| crystal | symmetry | case | theory | remark | result |
|---|---|---|---|---|---|
| ordered Sr0.5Ca0.5TiO3 | I-42m, #121 | at p = 2 GPa | PBE | - | calculated E_g^dir 2.317 eV |
| ZnTlY3P4 | P-43m, #215 | - | PET-OMAD-S (machine-learned potential) | without LO-TO splitting | highest phonon wavenumber at q = 0 (without LO–TO splitting) 299 1/cm |
| ordered Sn0.25Ge0.5Si0.25O2 | C2/m, #12 | (001) biaxial strain, ε = -1.5% | rigid-ion Morse (force field) | - | energy relative to the unstrained structure 6.926 meV/atom; average in-plane normal stress (+ tensile, − compressive) -7.724 GPa |
| W3MoO12 | Cm | +2.4% uniaxial strain along [100] | PET-OMat-S (machine-learned potential) | - | V/N 14.5 Å³ per atom |
| ordered Ga0.5Al0.5N | P3m1, #156 | - | GW (G0W0@PBEsol) | - | calculated E_g^dir 3.964 eV |
| ordered CoGe0.5Si0.5 | P2_1, #4 | - | PBEsol | - | V/N 11.2 Å³ per atom |
| NbY | R-3m, #166 | - | PBEsol | - | near-Fermi-level density of states (DOS, window half-width ≈ 0.2 eV) 1.247 states/eV per atom; ⟨v_F⟩ 4.536 10⁵ m/s; energy relative to the Cm phase 185.7 meV/atom |
| Ag2H2OTe | Pm, #6 | - | PBEsol | - | V/N 16.8 Å³ per atom |